First-principles data

| crystal | space group | method | remark | result |
|---|---|---|---|---|
| monoclinic NaZrPO5 | C2/c, no. 15 | DFT (PBEsol) | doubtful | hole effective mass (harmonic mean over directions) 0.846 mₑ |
| orthorhombic LaInS3 (lanthanum indium sulfide) | Pnma, no. 62 | DFT (r2SCAN) | - | hole effective mass (harmonic mean over directions) 0.617 mₑ; highest phonon frequency at q = 0 for the cell used in the calculation 324.0 cm-1 |